MnPd3Cu4 (R-3m)
functional: r2SCAN
magnetic moment: 0.6 μB per atom

orthorhombic Ca2MgPd2 (Immm)
functional: r2SCAN
V/N: 23 A^3/atom

WSi (P213)
functional: r2SCAN
density ρ: 12.26 g/cc
E_compound − E_competing phases: 78 meV atom⁻¹
cohesive energy: 6.48 eV per atom
density of states at the Fermi level: 0.52 per eV per atom

Ba3CrO5 (I4/mcm)
functional: r²SCAN+U
K0: 78 GPa

monoclinic Ti4TaC4 (C2/m)
functional: r2SCAN
magnetic moment: 0.0 μB per atom

cubic Zr3N4
functional: r2SCAN
formation energy: -1.7 eV per atom

monoclinic Li2B2O4(OH)4 (P21/c)
functional: r²SCAN+rVV10
density ρ: 2.09 g/cc
E_compound − E_competing phases: 97 meV atom⁻¹
cohesive energy: 4.62 eV per atom
experiment: density = 1.97 g/cm³ (measured density)

monoclinic Y2Mo3Si4 (P21/c)
functional: r2SCAN
formation energy: -0.7 eV per atom

monoclinic Na5AgO4 (C2/m)
functional: HSE06
theoretical Eg^dir: 2.84 eV

cubic SiP4Se8 (F-43m)
functional: HSE06
theoretical band gap: 0.7 eV

orthorhombic Mn3Os5 (Cmmm)
functional: r2SCAN
V/N: 14 A^3/atom

tetragonal KAlH4 (P4/mmm)
functional: r2SCAN
K0: 36 GPa

hexagonal Mg2In (P-62m)
functional: r2SCAN
K0: 46 GPa

rhombohedral Rb3Ag3Sb2 (R-3m)
functional: r²SCAN+rVV10
V/N: 33 A^3/atom

cubic TiCoRuAl (F-43m)
functional: r²SCAN, at 300 K with vibrations
r2SCAN volume at 300 K including vibrational effects: 13.05 A^3/atom

farringtonite-type Co3(PO4)2 (P21/c), transition: Néel
functional: HSE06 fit to orders
mean-field Néel temperature T_N from HSE06 energy mapping: 32 K
Curie–Weiss temperature ΘCW from a spin-model fit to HSE06 energies of magnetic orders: -9 K
width of the magnon spectrum from mapping HSE06 energies of magnetic orders onto a spin model: 8 meV
HSE06 magnon velocity vm by the energy-mapping method: 1.8 km s⁻¹
experiment: Curie-Weiss temperature = -20 K (magnetic susceptibility)